Simulation summary

sodium silver palladium fluoride (NaAgPdF6) (P312, No. 149) by r²SCAN+rVV10 => density 4.56 g/cm3, energy relative to the most stable decomposition products 53 meV/atom, cohesive energy Ec 3.36 eV/atom
potassium chromium selenide (KCrSe) (P4/nmm, No. 129) by r2SCAN meta-GGA => density 3.80 g/cm3, energy relative to the most stable decomposition products 182 meV/atom, cohesive energy Ec 3.04 eV/atom, D(EF) 0.04 per eV per atom
sodium manganese chromium oxide (NaMnCrO4) (Imma, No. 74) by r²SCAN+U => density 4.22 g/cm3
NiFeO3H (R3m, No. 160) by r²SCAN+rVV10 => density 4.90 g/cm3, energy relative to the most stable decomposition products 54 meV/atom, cohesive energy Ec 4.82 eV/atom
platinum thorium bromide (PtThBr) (P4/nmm, No. 129) by r²SCAN+rVV10 => density 10.98 g/cm3, cohesive energy Ec 6.03 eV/atom
double perovskite MnCoSm2O6 by r²SCAN+U => density 7.46 g/cm3, energy relative to the most stable decomposition products -55 meV/atom
Fe3VO6 (C2) by r²SCAN+U => density 4.79 g/cm3, energy relative to the most stable decomposition products 34 meV/atom
thorium manganese iron silicide (ThMn2Fe2Si4) (P4mm, No. 99) by r2SCAN meta-GGA => density 7.59 g/cm3, cohesive energy Ec 4.91 eV/atom, D(EF) 0.323 per eV per atom
CsSrBr3 (Pnma) by r²SCAN+rVV10 => density 3.84 g/cm3, energy relative to the most stable decomposition products 19 meV/atom, cohesive energy Ec 3.72 eV/atom
Na2HF (Pnma, No. 62) by DFT (PBE) => density 1.70 g/cm3, cohesive energy Ec 2.82 eV/atom
Li-Mg-Os compound LiMg2Os3 (R-3m, No. 166) by r2SCAN meta-GGA => density 11.04 g/cm3, energy relative to the most stable decomposition products 187 meV/atom, cohesive energy Ec 4.77 eV/atom, D(EF) 0.32 per eV per atom
Cu3Ca2O2Cl4 (I4/mmm, No. 139) by r²SCAN+rVV10 => density 3.94 g/cm3, energy relative to the most stable decomposition products 104 meV/atom, cohesive energy Ec 4.24 eV/atom
GaSeI (Pca21, No. 29) by r²SCAN+D4 => density 4.68 g/cm3, energy relative to the most stable decomposition products -17 meV/atom [experimental value: GaSeI (phase not stated): density = 4.23 g/cm³]
CoOF (Cm, No. 8) by r²SCAN+U+rVV10 => density 4.59 g/cm3, energy relative to the most stable decomposition products 262 meV/atom
barium molybdenum sulfide (Ba4Mo9S22) (P-1, No. 2) by r²SCAN+rVV10 => density 4.71 g/cm3, energy relative to the most stable decomposition products 48 meV/atom, cohesive energy Ec 5.01 eV/atom
MoNaSi2O6 (C2/c, No. 15) by r2SCAN meta-GGA => density 4.07 g/cm3, energy relative to the most stable decomposition products 16 meV/atom, cohesive energy Ec 5.90 eV/atom
Ta3As2O10F (C2, No. 5) by r²SCAN+rVV10 => density 6.24 g/cm3, energy relative to the most stable decomposition products 56 meV/atom, cohesive energy Ec 6.33 eV/atom
K2CuMoF6 (P-3m1) by r²SCAN+U => density 3.68 g/cm3, energy relative to the most stable decomposition products 178 meV/atom
As5S6Cl7 (P1, No. 1) by r²SCAN+D4 => density 2.67 g/cm3, energy relative to the most stable decomposition products 200 meV/atom
niobium aluminum carbide (NbAl4C4) (R3m, No. 160), without spin polarization by r2SCAN meta-GGA => density 4.06 g/cm3, cohesive energy Ec 5.91 eV/atom, D(EF) 0.36 per eV per atom
hexagonal GeO2 by r²SCAN+D4 => density 4.35 g/cm3 [experimental value: density = 4.228 g/cm³ (α-quartz type, 298 K)]
copper beryllium sulfide (Cu2BeS2) (I-42d, No. 122) by r²SCAN+rVV10 => density 4.25 g/cm3, energy relative to the most stable decomposition products 186 meV/atom, cohesive energy Ec 4.10 eV/atom
nickel beryllium boride (NiBeB) (Cmcm, No. 63) by r2SCAN meta-GGA => density 5.43 g/cm3, cohesive energy Ec 5.05 eV/atom, D(EF) 0.21 per eV per atom
rocksalt MnO (Fm-3m, No. 225) by r²SCAN+rVV10 => density 5.53 g/cm3, cohesive energy Ec 5.07 eV/atom [experimental value: density = 5.37 g/cm³ (manganosite, cubic), cohesive energy = 4.742 eV per atom (298.15 K, atomisation enthalpy at 298 K)]